DFT results

scandium zinc indium oxide ScZnInO4 (space group R3m, rhombohedral), +3% biaxial strain parallel to (0001) by r2SCANh → calculated min. direct gap 3.032 eV